Relaxed structures from a DFT study of the recoil ejection of F from the surface of Si(110), with one H on each top Si atom, then modified (added HF: 4.8 per nm²)

They can include metastable forms, forms that only their symmetry keeps from distorting, and reference structures, such as a clean host or a free molecule. Many lattices were held, and may come from another functional. Learned potentials proposed many of the starting structures, and made any amorphous part.

A slab (6 F, 30 H and 60 Si atoms), relaxed in r2SCAN with the first 24 atoms held:
96
Lattice="11.531 0 0 0 10.8715 0 0 0 26" pbc="T T F"
H 0 0.874 2
H 3.844 0.874 2
H 7.687 0.874 2
H 1.922 3.203 2
H 5.766 3.203 2
H 9.609 3.203 2
H 0 6.309 2
H 3.844 6.309 2
H 7.687 6.309 2
H 1.922 8.639 2
H 5.766 8.639 2
H 9.609 8.639 2
Si 0 0 3.214
Si 3.844 0 3.214
Si 7.687 0 3.214
Si 1.922 4.077 3.214
Si 5.766 4.077 3.214
Si 9.609 4.077 3.214
Si 0 5.436 3.214
Si 3.844 5.436 3.214
Si 7.687 5.436 3.214
Si 1.922 9.513 3.214
Si 5.766 9.513 3.214
Si 9.609 9.513 3.214
Si 0.003 1.369 5.108
Si 3.848 1.358 5.127
Si 7.685 1.355 5.137
Si 1.933 2.716 5.131
Si 5.767 2.722 5.13
Si 9.603 2.716 5.12
Si 0.003 6.804 5.108
Si 3.848 6.794 5.126
Si 7.685 6.791 5.137
Si 1.933 8.151 5.131
Si 5.766 8.158 5.13
Si 9.603 8.151 5.12
Si 5.763 4.089 7.046
Si 9.608 4.076 7.034
Si 0.01 5.413 6.988
Si 5.763 9.525 7.046
Si 9.608 9.511 7.034
Si 0.01 10.849 6.988
Si 3.843 0.014 7.057
Si 7.686 0.006 7.073
Si 1.929 4.074 7.056
Si 3.843 5.45 7.057
Si 7.686 5.442 7.073
Si 1.929 9.51 7.056
Si 0 1.322 8.882
Si 9.628 2.664 8.907
Si 0 6.758 8.882
Si 9.628 8.1 8.907
Si 3.831 1.387 8.978
Si 7.669 1.381 8.996
Si 1.881 2.721 8.988
Si 5.766 2.75 8.971
Si 3.831 6.823 8.978
Si 7.67 6.817 8.996
Si 1.881 8.157 8.988
Si 5.766 8.185 8.971
H 11.51 0.411 10.059
H 9.759 3.474 10.141
H 11.511 5.847 10.059
H 9.759 8.91 10.141
Si 3.877 0.004 10.874
Si 5.812 4.136 10.869
Si 3.876 5.439 10.874
Si 5.812 9.571 10.869
Si 7.636 0.164 11.006
Si 2.16 3.847 11.048
Si 7.636 5.599 11.006
Si 2.161 9.283 11.047
H 8.909 4.847 11.062
H 8.91 10.283 11.062
H 2.76 2.792 11.918
H 2.76 8.228 11.918
H 3.884 0.827 12.115
H 5.721 3.273 12.08
H 3.883 6.263 12.115
H 5.721 8.708 12.08
F 0.208 0.728 12.504
F 0.207 6.163 12.506
F 10.728 3.832 12.599
Si 0.575 4.616 12.579
F 10.73 9.268 12.599
Si 0.578 10.053 12.578
H 8.206 2.699 12.886
H 8.207 8.135 12.886
Si 7.626 1.345 13.039
Si 7.626 6.781 13.04
H 6.26 1.447 13.606
H 6.261 6.884 13.607
H 8.474 0.551 13.963
F 1.233 4.423 14.011
H 8.475 5.986 13.963
F 1.236 9.86 14.01
